{"formula": "Mg2YPt9", "sg": "P4/mmm", "case": "Cu substituting for Mg, 1 in 4", "xc": "r²SCAN+SOC", "substitution energy [eV]": 2.10}
{"formula": "Zr2SeTe3", "case": "Sb substituting for Zr (next to 6 Te) in a sheet, 1 in 12", "xc": "r²SCAN", "work function [eV]": 5.35}